Simulation summary

Task: estimate the r2SCAN result for tetragonal Fe₇Al (space group #139).
Answer: mass density 7.31 g/cc, decomposition energy (negative if stable) 5 meV/atom, cohesive energy 4.63 eV atom⁻¹ and electronic density of states at the Fermi level N(E_F) 0.45 per eV per atom

Q: What does r²SCANh give for TiGe23N32 (space group P-43m)?
A: The calculated band gap in the presence of spin-orbit coupling is 3.30 eV, the mass density is 6.52 g/cc and the decomposition energy (negative if stable) is 132 meV/atom.

Q: What does r2SCAN give for monoclinic OsRh₃₁Ge₁₆ (space group #6)?
A: The bulk modulus B is 225 GPa.

Q: What does HSE06, as a correction to r²SCAN+rVV10 give for the (11-20) surface of ZnTcO3F3 (space group R3)?
A: The ionization energy I from DFT-HSE06 is 10.07 eV and the E_vac − E_CBM (HSE06, most stable face) is 6.17 eV.

Task: estimate the r2SCAN result for Fe4AlB6 (space group Cmmm).
Answer: magnetization M 0.79 μB/atom

Q: What does r2SCAN give for a (102)-oriented surface of orthorhombic Ca₃YbS₄ (space group #47)?
A: The specific surface energy is 0.54 J/m^2.

Task: estimate the r2SCAN result for orthorhombic Na₃GaSiO₅ (space group #33).
Answer: ΔH_f -2.33 eV atom⁻¹

Task: estimate the r2SCAN result for the hydrogen interstitial in tetragonal ordered Mg₀.₂₅Cd₀.₇₅Te (space group #121).
Answer: binding energy of an extra hydrogen atom to the host lattice -1.95 eV, V(host + one H atom) − V(host) 18.8 Å^3 and net cell magnetic moment change ΔM for one added H atom 1 μB